WMo2Si6 (C222), (001) surface, 13.2 Å film by r²SCAN -> work function φ 4.14 eV